Simulation summary

PBE+D3(BJ) run on Sr2CuO2Br2 (No. 139), neutral vacancy on the Cu sublattice (V_Cu), supercell of 35 atoms finished: mean outward relaxation of the nearest neighbours around the defect = 0.191 angstrom, maximum change in position of a host atom = 0.192 angstrom